compound, space group, system, method, remark, result
TiSe3, P21/m, +3.6% shear strain between [010] and [100], r2SCAN+D3(BJ), -, average nearest-neighbour interatomic distance 2.452 Å; min. Ti–1NN distance 2.587 Å; distance from Ti to its farthest first-shell neighbor 2.844 Å
BaAlAgGe2, I-4m2, on the lattice of BaMgAgGe2, r2SCAN, -, average nearest-neighbour interatomic distance 2.873 Å; mean bond length between the Al site and its 4 nearest neighbours 2.716 Å
BeS2Zn, No. 115, "ε = +3% along [001], all other strain components zero", r2SCAN, -, average nearest-neighbour interatomic distance 2.206 Å; min. Be–1NN distance 2.164 Å; distance from Be to its farthest first-shell neighbor 2.164 Å
C2Mo2TaV, No. 8, same cell size and shape as Ti2TaVC2, PBEsol, -, average nearest-neighbour interatomic distance 2.082 Å; mean bond length between the Mo site and its 3 nearest neighbours 2.105 Å
Cd2ZnSe3, Cmc21, on the lattice of Cd2ZnS3, r2SCAN, -, average nearest-neighbour interatomic distance 2.446 Å; mean bond length between the Se site and its 4 nearest neighbours 2.479 Å
HgLi2SSe3Sn, No. 8, -, PBEsol, doubtful, average nearest-neighbour interatomic distance 2.460 Å
CrIrTe, Cmcm, +2.4% shear strain between [010] and [001], r2SCAN+D3(BJ), -, average nearest-neighbour interatomic distance 2.481 Å; min. Te–1NN distance 2.627 Å; distance from Te to its farthest first-shell neighbor 2.758 Å
Cd2Hg4STe5, No. 156, "ε = +1.5% along [1-100], all other strain components zero", r2SCAN, -, average nearest-neighbour interatomic distance 2.778 Å; min. S–1NN distance 2.543 Å; distance from S to its farthest first-shell neighbor 2.762 Å
AuCaSi, No. 187, same cell size and shape as SrAuSi, r2SCAN, -, average nearest-neighbour interatomic distance 2.778 Å; mean bond length between the Ca site and its 12 nearest neighbours 3.389 Å
CGe2, No. 119, same cell size and shape as Si2C, r2SCAN, -, average nearest-neighbour interatomic distance 1.998 Å; mean radius of the first coordination shell around the germanium site 2.047 Å
MgMn2O7Zn4, No. 160, same cell size and shape as MgCd2Zn4O7, r2SCAN, -, average nearest-neighbour interatomic distance 2.020 Å; mean bond length between the Mn site and its 4 nearest neighbours 2.072 Å
Ga4InMgS8, No. 216, "ε = -3% along [111], all other strain components zero", r2SCAN, -, average nearest-neighbour interatomic distance 2.427 Å; min. Ga–1NN distance 2.437 Å; distance from Ga to its farthest first-shell neighbor 2.512 Å